Computed values

Q: What does r2SCAN+rVV10 give for Mo2Ta2S3Te5 (P3m1) (remark: doubtful: a label or description may not fit the structure that was computed)?
A: The mean first-shell distance ⟨R⟩ for the Ta site is 2.664 Å.

Q: What does r2SCAN+rVV10 give for Ta4Te5S3 (Cm)?
A: The mean first-shell distance ⟨R⟩ for the Ta site is 2.646 Å.

Q: What does r2SCAN meta-GGA give for BaTa3O8 (C2/m)?
A: The mean first-shell distance ⟨R⟩ for the Ta site is 1.926 Å.